First-principles data

C on Si's site near the interface of SiO2 on the polar faces of 4H-SiC, 0.8 Å into the 4H-SiC from interface 1, the Si face, (0001), of 4H-SiC against SiO2, at a site bonded to 3 C + 1 O by hybrid DFT (HSE06) (remark: one site in one model; shallow levels aren't counted; includes a wider rearrangement of the stack) => trap charge state in equilibrium with E_F at E_v of 4H-SiC 2 e, thermodynamically stable charge state with the Fermi level at the 4H-SiC CBM -2 e